[r2SCAN+rVV10] H/Si(001)-(2×1) (fully covered apart from the reacting sites), band of the antisymmetric Si-H stretch of SiH3 bonded to Si (4 modes per cell) at the reacting site after the step Si2H6(g) → SiH3* + SiH3* (at the two atoms of one dimer (bare Si and bare Si)), 2.4 nm² cell (remark: the product may have lower forms): intensity-weighted band center in the harmonic approximation = 2210 1/cm, ν_anh (Morse estimate) = 2133 1/cm, vibrational wavenumber in the harmonic approximation with hydrogen exchanged for deuterium = 1597 1/cm